{"compound": "LaCu₃Ni₂", "space_group": "Cmmm", "method": "SCAN", "remark": "doubtful: it includes the strain energy of another functional's geometry", "energy of mixing from LaNi5 and LaCu5 in the P6/mmm structure [meV/atom]": -27.89}